Relaxed structures from a DFT study of HCO adsorbed on Mo(110) precovered with 1.1 PhMe per nm²

They can include metastable forms and reference structures, such as a clean host or a free molecule. Learned potentials proposed many of the starting structures, and made any amorphous part.

A slab (C15H17Mo100O), relaxed in rev-vdW-DF2 with the first 50 atoms held:
133
Lattice="13.6343 0 0 -4.5448 12.8545 0 0 0 25" pbc="T T F"
Mo 0 0 6
Mo 2.727 0 6
Mo 5.454 0 6
Mo 8.181 0 6
Mo 10.907 0 6
Mo -0.909 2.571 6
Mo 1.818 2.571 6
Mo 4.545 2.571 6
Mo 7.272 2.571 6
Mo 9.998 2.571 6
Mo -1.818 5.142 6
Mo 0.909 5.142 6
Mo 3.636 5.142 6
Mo 6.363 5.142 6
Mo 9.089 5.142 6
Mo -2.727 7.713 6
Mo 0 7.713 6
Mo 2.727 7.713 6
Mo 5.454 7.713 6
Mo 8.181 7.713 6
Mo -3.636 10.284 6
Mo -0.909 10.284 6
Mo 1.818 10.284 6
Mo 4.545 10.284 6
Mo 7.272 10.284 6
Mo 0.909 1.286 8.226
Mo 3.636 1.286 8.226
Mo 6.363 1.286 8.226
Mo 9.089 1.286 8.226
Mo 11.816 1.286 8.226
Mo 0 3.856 8.226
Mo 2.727 3.856 8.226
Mo 5.454 3.856 8.226
Mo 8.181 3.856 8.226
Mo 10.907 3.856 8.226
Mo -0.909 6.427 8.226
Mo 1.818 6.427 8.226
Mo 4.545 6.427 8.226
Mo 7.272 6.427 8.226
Mo 9.999 6.427 8.226
Mo -1.818 8.998 8.226
Mo 0.909 8.998 8.226
Mo 3.636 8.998 8.226
Mo 6.363 8.998 8.226
Mo 9.089 8.998 8.226
Mo -2.727 11.569 8.226
Mo 0 11.569 8.226
Mo 2.727 11.569 8.226
Mo 5.454 11.569 8.226
Mo 8.181 11.569 8.226
Mo 13.614 0.004 10.449
Mo 12.726 2.563 10.433
Mo 0.915 5.138 10.437
Mo 9.088 5.163 10.429
Mo 2.729 7.715 10.438
Mo -3.634 10.289 10.449
Mo 4.551 10.296 10.447
Mo 0.889 12.814 10.404
Mo 6.344 12.847 10.447
Mo 2.702 0.011 10.459
Mo 8.162 0.008 10.486
Mo 1.816 2.592 10.455
Mo 4.56 2.554 10.462
Mo 7.281 2.575 10.474
Mo 9.99 2.576 10.49
Mo -1.803 5.147 10.47
Mo 3.633 5.139 10.478
Mo 6.37 5.134 10.453
Mo 0.008 7.689 10.46
Mo 5.447 7.715 10.47
Mo 8.178 7.717 10.451
Mo 10.901 7.721 10.452
Mo -0.897 10.259 10.458
Mo 1.841 10.276 10.452
Mo 7.275 10.284 10.469
Mo 6.28 1.229 12.649
Mo 3.657 1.27 12.584
Mo 2.774 3.812 12.583
Mo 5.512 3.86 12.646
Mo 10.911 3.938 12.568
Mo 4.61 6.38 12.608
Mo 7.282 6.44 12.604
Mo 9.986 6.434 12.588
Mo -0.926 6.481 12.58
Mo -1.851 9.015 12.589
Mo 6.377 9.003 12.59
Mo 9.085 8.999 12.607
Mo -2.722 11.551 12.585
Mo -0.009 11.577 12.562
Mo 2.705 11.569 12.586
Mo 5.448 11.57 12.575
Mo 8.202 11.563 12.584
Mo 9.107 1.276 12.657
Mo 11.816 1.289 12.671
Mo 0.005 3.831 12.665
Mo 8.18 3.905 12.692
Mo 1.817 6.44 12.657
Mo 0.891 9.023 12.739
Mo 3.633 8.976 12.684
Mo 0.925 1.27 12.752
C 6.892 2.616 14.146
O 8.321 2.52 14.239
C 12.072 3.111 14.607
C 3.39 7.219 14.61
C 13.045 0.841 14.831
C 0.89 2.835 14.805
C -0.253 3.708 14.848
C 2.092 6.587 14.838
C 0.928 7.431 14.802
C 2.359 9.46 14.83
C 0.773 1.377 14.924
C 11.881 1.683 14.851
H 11.205 3.756 14.872
H 4.273 6.595 14.877
C 3.543 8.647 14.864
C 1.012 8.891 14.919
H 6.475 2.909 15.126
H 1.852 3.249 15.143
H -0.024 6.995 15.14
H 2.454 10.5 15.173
H 8.378 12.661 15.182
H 10.965 1.332 15.33
H -0.181 4.68 15.339
H 2.043 5.61 15.324
H 4.449 9.025 15.343
H 2.8 0.986 15.588
H -1.03 9.236 15.564
H -0.003 10.686 15.592
H -2.803 12.413 15.604
C 1.772 0.645 15.791
C -0.012 9.6 15.778
H 1.556 0.816 16.863
H 0.198 9.43 16.851

A slab (C15H17Mo100O), relaxed in rev-vdW-DF2 with the first 50 atoms held:
133
Lattice="13.6343 0 0 -4.5448 12.8545 0 0 0 25" pbc="T T F"
Mo 0 0 6
Mo 2.727 0 6
Mo 5.454 0 6
Mo 8.181 0 6
Mo 10.907 0 6
Mo -0.909 2.571 6
Mo 1.818 2.571 6
Mo 4.545 2.571 6
Mo 7.272 2.571 6
Mo 9.998 2.571 6
Mo -1.818 5.142 6
Mo 0.909 5.142 6
Mo 3.636 5.142 6
Mo 6.363 5.142 6
Mo 9.089 5.142 6
Mo -2.727 7.713 6
Mo 0 7.713 6
Mo 2.727 7.713 6
Mo 5.454 7.713 6
Mo 8.181 7.713 6
Mo -3.636 10.284 6
Mo -0.909 10.284 6
Mo 1.818 10.284 6
Mo 4.545 10.284 6
Mo 7.272 10.284 6
Mo 0.909 1.286 8.226
Mo 3.636 1.286 8.226
Mo 6.363 1.286 8.226
Mo 9.089 1.286 8.226
Mo 11.816 1.286 8.226
Mo 0 3.856 8.226
Mo 2.727 3.856 8.226
Mo 5.454 3.856 8.226
Mo 8.181 3.856 8.226
Mo 10.907 3.856 8.226
Mo -0.909 6.427 8.226
Mo 1.818 6.427 8.226
Mo 4.545 6.427 8.226
Mo 7.272 6.427 8.226
Mo 9.999 6.427 8.226
Mo -1.818 8.998 8.226
Mo 0.909 8.998 8.226
Mo 3.636 8.998 8.226
Mo 6.363 8.998 8.226
Mo 9.089 8.998 8.226
Mo -2.727 11.569 8.226
Mo 0 11.569 8.226
Mo 2.727 11.569 8.226
Mo 5.454 11.569 8.226
Mo 8.181 11.569 8.226
Mo 0.013 0.007 10.421
Mo 1.818 2.567 10.446
Mo 9.99 2.573 10.434
Mo 3.629 5.132 10.44
Mo 5.42 7.682 10.398
Mo -0.905 10.281 10.439
Mo 5.466 0.012 10.458
Mo 4.541 2.569 10.46
Mo 7.281 2.551 10.454
Mo 12.717 2.582 10.46
Mo 0.91 5.137 10.46
Mo 6.381 5.123 10.467
Mo 9.11 5.147 10.456
Mo -1.813 5.159 10.462
Mo -0.025 7.714 10.458
Mo 2.702 7.726 10.467
Mo 8.161 7.724 10.467
Mo 10.892 7.707 10.46
Mo -3.628 10.28 10.473
Mo 1.814 10.304 10.454
Mo 4.559 10.272 10.472
Mo 7.274 10.297 10.467
Mo -1.806 12.848 10.461
Mo 3.636 12.83 10.458
Mo 6.368 12.849 10.488
Mo 0.917 1.294 12.585
Mo 3.624 1.309 12.588
Mo 6.343 1.304 12.577
Mo 11.884 1.322 12.565
Mo 0.045 3.866 12.585
Mo 2.732 3.863 12.618
Mo 5.419 3.876 12.584
Mo -0.888 6.415 12.58
Mo 1.852 6.405 12.583
Mo 4.541 6.426 12.585
Mo 7.236 6.444 12.578
Mo 9.955 6.457 12.583
Mo 3.661 8.965 12.581
Mo 9.061 9.041 12.623
Mo 2.754 11.534 12.585
Mo -2.768 11.62 12.604
Mo 9.092 1.282 12.669
Mo 10.891 3.856 12.683
Mo 6.328 8.903 12.651
Mo -1.814 9.014 12.683
Mo 0.923 8.979 12.747
Mo 0.005 11.561 12.679
Mo 5.447 11.585 12.663
Mo 8.223 11.574 12.691
Mo 8.162 3.867 12.75
C 7.436 9.935 14.148
O 6.88 11.256 14.25
C 10.724 2.148 14.623
C -1.567 10.772 14.624
C 9.438 1.487 14.846
C 8.255 2.305 14.819
C 9.64 4.366 14.81
C -0.552 8.521 14.823
C 0.893 10.542 14.805
H 11.619 1.547 14.891
C 10.842 3.578 14.868
C 8.304 3.768 14.922
C 0.798 9.081 14.919
C -1.733 9.341 14.861
H -2.445 11.401 14.892
C -0.268 11.391 14.857
H 9.711 5.411 15.144
H 7.847 9.628 15.125
H 1.845 10.973 15.146
H 7.319 1.846 15.167
H -0.652 7.48 15.164
H 9.411 0.512 15.337
H 11.742 3.984 15.334
H -2.638 8.968 15.345
H -0.206 12.37 15.337
H 6.263 4.072 15.594
H 7.254 5.545 15.588
H 1.802 7.274 15.582
H 2.839 8.716 15.563
C 7.277 4.461 15.787
C 1.817 8.36 15.774
H 1.609 8.524 16.849
H 7.506 4.311 16.86

A slab (C15H17Mo100O), relaxed in rev-vdW-DF2 with the first 50 atoms held:
133
Lattice="13.6343 0 0 -4.5448 12.8545 0 0 0 25" pbc="T T F"
Mo 0 0 6
Mo 2.727 0 6
Mo 5.454 0 6
Mo 8.181 0 6
Mo 10.907 0 6
Mo -0.909 2.571 6
Mo 1.818 2.571 6
Mo 4.545 2.571 6
Mo 7.272 2.571 6
Mo 9.998 2.571 6
Mo -1.818 5.142 6
Mo 0.909 5.142 6
Mo 3.636 5.142 6
Mo 6.363 5.142 6
Mo 9.089 5.142 6
Mo -2.727 7.713 6
Mo 0 7.713 6
Mo 2.727 7.713 6
Mo 5.454 7.713 6
Mo 8.181 7.713 6
Mo -3.636 10.284 6
Mo -0.909 10.284 6
Mo 1.818 10.284 6
Mo 4.545 10.284 6
Mo 7.272 10.284 6
Mo 0.909 1.286 8.226
Mo 3.636 1.286 8.226
Mo 6.363 1.286 8.226
Mo 9.089 1.286 8.226
Mo 11.816 1.286 8.226
Mo 0 3.856 8.226
Mo 2.727 3.856 8.226
Mo 5.454 3.856 8.226
Mo 8.181 3.856 8.226
Mo 10.907 3.856 8.226
Mo -0.909 6.427 8.226
Mo 1.818 6.427 8.226
Mo 4.545 6.427 8.226
Mo 7.272 6.427 8.226
Mo 9.999 6.427 8.226
Mo -1.818 8.998 8.226
Mo 0.909 8.998 8.226
Mo 3.636 8.998 8.226
Mo 6.363 8.998 8.226
Mo 9.089 8.998 8.226
Mo -2.727 11.569 8.226
Mo 0 11.569 8.226
Mo 2.727 11.569 8.226
Mo 5.454 11.569 8.226
Mo 8.181 11.569 8.226
Mo 2.736 -0.001 10.431
Mo -0.912 2.577 10.444
Mo 4.55 2.569 10.433
Mo 10.004 2.566 10.446
Mo 6.36 5.143 10.434
Mo 0.003 7.716 10.445
Mo 5.451 7.667 10.396
Mo -0.931 10.281 10.446
Mo 3.645 12.848 10.448
Mo 0.018 0.015 10.452
Mo 5.456 0.017 10.455
Mo 10.912 -0.001 10.461
Mo 1.829 2.574 10.478
Mo 7.267 2.57 10.476
Mo 0.901 5.148 10.453
Mo 3.633 5.109 10.46
Mo 11.812 5.144 10.454
Mo 9.08 5.15 10.471
Mo 2.745 7.698 10.458
Mo 8.174 7.733 10.468
Mo 10.895 7.715 10.471
Mo 1.801 10.296 10.456
Mo 4.553 10.269 10.454
Mo 7.276 10.291 10.476
Mo 9.978 10.287 10.482
Mo 6.397 1.24 12.583
Mo 0.859 1.321 12.598
Mo 3.651 1.275 12.644
Mo 9.112 1.282 12.603
Mo 11.829 1.291 12.605
Mo 8.234 3.8 12.609
Mo -0.011 3.87 12.603
Mo 2.696 3.888 12.588
Mo 10.905 3.865 12.601
Mo -0.914 6.426 12.605
Mo 1.784 6.447 12.588
Mo 10.008 6.426 12.593
Mo 6.272 8.946 12.62
Mo -1.811 8.991 12.585
Mo 0.917 8.982 12.579
Mo 3.629 9.009 12.579
Mo 2.78 11.55 12.582
Mo 5.489 11.586 12.64
Mo 5.458 3.871 12.655
Mo 4.52 6.435 12.738
Mo 7.246 6.415 12.682
Mo 9.113 9.008 12.661
Mo 0.044 11.54 12.737
Mo -2.657 11.612 12.659
Mo 8.159 11.615 12.675
C 6.848 10.35 14.121
O 8.271 10.247 14.244
C 2.074 0.47 14.611
C 6.992 4.597 14.62
C 4.539 0.27 14.782
C 3.37 1.111 14.825
C 5.688 3.981 14.838
C 4.531 4.838 14.776
C -1.43 11.092 14.841
H 1.188 1.089 14.876
H 7.867 3.962 14.885
C 7.16 6.024 14.871
C 4.632 6.296 14.917
C 5.987 6.847 14.862
C -0.085 11.664 14.914
C -2.614 11.897 14.856
H 5.49 0.708 15.123
H 3.571 4.411 15.105
H 6.413 10.667 15.087
H 6.093 7.878 15.216
H -1.524 10.052 15.179
H 3.415 2.079 15.329
H 5.622 3.006 15.325
H 8.075 6.392 15.339
H -3.545 11.493 15.259
H 2.587 6.654 15.557
H 3.63 8.093 15.602
H 0.939 9.879 15.599
H 1.962 11.332 15.558
C 3.61 7.005 15.779
C 0.944 10.967 15.776
H 0.737 11.143 16.849
H 3.811 6.824 16.852

A slab (C15H17Mo100O), relaxed in rev-vdW-DF2 with the first 50 atoms held:
133
Lattice="13.6343 0 0 -4.5448 12.8545 0 0 0 25" pbc="T T F"
Mo 0 0 6
Mo 2.727 0 6
Mo 5.454 0 6
Mo 8.181 0 6
Mo 10.907 0 6
Mo -0.909 2.571 6
Mo 1.818 2.571 6
Mo 4.545 2.571 6
Mo 7.272 2.571 6
Mo 9.998 2.571 6
Mo -1.818 5.142 6
Mo 0.909 5.142 6
Mo 3.636 5.142 6
Mo 6.363 5.142 6
Mo 9.089 5.142 6
Mo -2.727 7.713 6
Mo 0 7.713 6
Mo 2.727 7.713 6
Mo 5.454 7.713 6
Mo 8.181 7.713 6
Mo -3.636 10.284 6
Mo -0.909 10.284 6
Mo 1.818 10.284 6
Mo 4.545 10.284 6
Mo 7.272 10.284 6
Mo 0.909 1.286 8.226
Mo 3.636 1.286 8.226
Mo 6.363 1.286 8.226
Mo 9.089 1.286 8.226
Mo 11.816 1.286 8.226
Mo 0 3.856 8.226
Mo 2.727 3.856 8.226
Mo 5.454 3.856 8.226
Mo 8.181 3.856 8.226
Mo 10.907 3.856 8.226
Mo -0.909 6.427 8.226
Mo 1.818 6.427 8.226
Mo 4.545 6.427 8.226
Mo 7.272 6.427 8.226
Mo 9.999 6.427 8.226
Mo -1.818 8.998 8.226
Mo 0.909 8.998 8.226
Mo 3.636 8.998 8.226
Mo 6.363 8.998 8.226
Mo 9.089 8.998 8.226
Mo -2.727 11.569 8.226
Mo 0 11.569 8.226
Mo 2.727 11.569 8.226
Mo 5.454 11.569 8.226
Mo 8.181 11.569 8.226
Mo -0.002 0.003 10.436
Mo 12.729 2.547 10.448
Mo 1.822 2.578 10.437
Mo 3.649 5.148 10.45
Mo 9.094 5.164 10.432
Mo 5.449 7.702 10.448
Mo -0.912 10.265 10.45
Mo 7.272 10.284 10.438
Mo 0.899 12.815 10.402
Mo 8.168 0.011 10.464
Mo 10.903 -0.001 10.475
Mo 4.546 2.562 10.479
Mo 7.277 2.577 10.47
Mo 9.979 2.585 10.475
Mo -1.794 5.128 10.46
Mo 0.937 5.138 10.454
Mo 6.37 5.14 10.473
Mo -0.002 7.707 10.45
Mo 2.724 7.715 10.469
Mo 8.161 7.72 10.45
Mo 10.886 7.726 10.461
Mo -3.643 10.308 10.46
Mo 1.823 10.279 10.452
Mo 4.552 10.282 10.469
Mo -1.83 12.851 10.472
Mo 3.686 1.238 12.601
Mo 6.295 1.224 12.64
Mo 11.772 1.341 12.581
Mo 5.514 3.88 12.623
Mo 10.929 3.899 12.564
Mo 1.797 6.432 12.59
Mo 4.552 6.432 12.572
Mo 7.298 6.433 12.588
Mo 10.001 6.407 12.567
Mo -0.909 6.458 12.581
Mo -1.79 8.977 12.59
Mo 0.912 9.001 12.606
Mo 3.626 8.993 12.59
Mo -2.695 11.533 12.582
Mo 0.015 11.554 12.583
Mo 2.723 11.56 12.603
Mo 5.401 11.622 12.611
Mo 0.908 1.307 12.655
Mo 9.121 1.3 12.695
Mo 2.734 3.846 12.684
Mo -0.01 3.868 12.741
Mo 8.173 3.901 12.695
Mo 6.369 9.014 12.682
Mo 9.114 8.979 12.739
Mo 8.183 11.554 12.659
C 6.847 2.629 14.139
O 8.279 2.54 14.255
C 2.489 2.077 14.611
C 6.63 10.803 14.612
C 1.188 1.449 14.833
C 0.026 2.301 14.787
C 1.467 4.324 14.837
C 7.637 8.55 14.836
C 9.088 10.566 14.8
C 7.933 11.422 14.841
H 3.365 1.447 14.885
C 2.648 3.506 14.866
C 0.118 3.761 14.915
C 8.988 9.108 14.919
C 6.462 9.376 14.862
H 5.753 11.436 14.88
H 12.707 1.871 15.128
H 6.418 2.916 15.116
H -3.588 10.991 15.135
H 1.566 5.361 15.187
H 7.533 7.515 15.186
H 1.135 0.482 15.338
H 5.552 9.008 15.34
H 7.994 12.397 15.329
H 3.552 3.881 15.351
H 11.706 4.11 15.551
H -0.897 5.559 15.582
H 9.995 7.301 15.573
H -2.602 8.745 15.555
C -0.909 4.472 15.768
C 10.011 8.386 15.768
H -0.706 4.304 16.844
H 9.806 8.548 16.844
